Computed values

Calculations on MoO(HCl)NCl2 adsorbed on Mo/N-terminated β-Mo2N(001) with RPBE//rev-vdW-DF2 (remark: the same calculation in rev-vdW-DF2 missed its lab check; some starts fell apart, so it may be short-lived) yield a formation energy (against Mo(s), HCl(g), NH3(g), H2O(g) and H2(g)) of -2.91 eV.
With transition-state theory on r2SCAN+rVV10, we obtain for MoCl5 adsorbed on a full inhibitor layer of butyltrihydroxysilane (bound by Si(nBu)(OH)3 → SiC4H11O3* + ½ H2; 5.4 per nm²), less one molecule per cell, on bare W(110) surface (1.48 nm² cell, gas at 10 Pa) (remark: not checked against measurements; each molecule is taken to wait as the bound ion; the adsorbed precursor is ionized, so this holds only at about one per cell; the reference layer relaxed to a lower form; with estimated vibrations) a log10 of the equilibrium fractional coverage by the intact molecule, ignoring reactions (400 °C) of 0.0.
Calculations on a pair of neutral K and Cd atoms in vacuum (lowest electronic state found) with scalar-relativistic r2SCAN yield an energy of the next electron configuration found above the lowest (0.35 Å apart) of 0.24 eV, an energy of the next electron configuration found above the lowest (0.45 Å apart) of 0.03 eV, an energy of the next electron configuration found above the lowest (0.6 Å apart) of 0.20 eV, an energy of the next electron configuration found above the lowest (1.4 Å apart) of 0.87 eV, an energy of the next electron configuration found above the lowest (1.5 Å apart) of 0.71 eV and an energy of the next electron configuration found above the lowest (1.6 Å apart) of 0.57 eV.
With r2SCAN+rVV10, we obtain for rock salt-type AlN:Cr (16.7% of cations) (stress-free, one quasi-random Al40Cr8N48 cell) (remark: an electronic state is unsure) an effective coordination number of Al of 6.0, a mean bond length of Al of 2.024 Å, an effective coordination number of Cr of 6.0, a mean bond length of Cr of 2.057 Å, an effective coordination number of N of 6.0 and a mean bond length of N of 2.029 Å.